{"compound": "Ge₂Sb₂Te₅ (GST225)", "space_group": "Cm", "system": "(010)-oriented surface, 9.2 Å thick film", "method": "PBE", "surface energy γ [J m⁻²]": 0.18}
{"compound": "BaSe₂ (barium diselenide)", "space_group": "C2/c", "system": "(010)-oriented surface, 9.6 Å thick film", "method": "r2SCAN", "surface energy γ [J m⁻²]": 0.58}
{"compound": "gold indium telluride AuInTe₂", "space_group": "R3m", "system": "(112̄0)-oriented surface, 9.1 Å thick film", "method": "PBEsol", "surface energy γ [J m⁻²]": 0.20}
{"compound": "NbMo intermetallic", "space_group": "Cmmm", "system": "(100)-oriented surface, 12.9 Å thick film", "method": "LDA", "remark": "doubtful: it includes the strain energy of another functional's geometry", "surface energy γ [J m⁻²]": 3.66}
{"compound": "Ni3Sb4", "space_group": "C2/m", "system": "(001) surface, 15.7 Å film", "method": "PBEsol", "surface energy γ [J m⁻²]": 0.63}
{"compound": "body-centered cubic molybdenum", "system": "(001)-oriented surface, 6.3 Å thick film", "method": "SevenNet-l3i5 (machine-learned potential)", "surface energy γ [J m⁻²]": 3.13, "measured": "Mo (bcc, Im-3m): mean surface energy = 2.2 J/m²"}
{"compound": "titanium chromium carbide TiCrC₂", "space_group": "R3̄m", "system": "(101̄0)-oriented surface, 4.3 Å thick film", "method": "PBE", "remark": "doubtful", "surface energy γ [J m⁻²]": 3.24}
{"compound": "hexagonal cadmium(II) telluride", "system": "(112̄0)-oriented surface, 13.8 Å thick film", "method": "LDA", "remark": "doubtful: it includes the strain energy of another functional's geometry", "surface energy γ [J m⁻²]": 0.31}
{"compound": "GaP (gallium monophosphide)", "space_group": "R3̄m", "system": "(0001)-oriented surface, 6.4 Å thick film", "method": "PBE", "surface energy γ [J m⁻²]": 0.75, "measured": "GaP (zinc-blende, F-43m): surface energy = 1.9 J/m² ((110) face)"}
{"compound": "rock salt tin monotelluride", "space_group": "Fm3̄m", "system": "(110)-oriented surface, 6.8 Å thick film", "method": "LDA", "remark": "doubtful: it includes the strain energy of another functional's geometry", "surface energy γ [J m⁻²]": 0.62}
{"compound": "ruthenium nickel germanide RuNiGe₂", "space_group": "P2₁", "system": "(001)-oriented surface, 9.5 Å thick film", "method": "PBEsol", "surface energy γ [J m⁻²]": 2.15}
{"compound": "Pb₄Se₃Te", "space_group": "C2/m", "system": "(100)-oriented surface, 14.3 Å thick film", "method": "revPBE", "remark": "doubtful: it includes the strain energy of another functional's geometry", "surface energy γ [J m⁻²]": 0.31}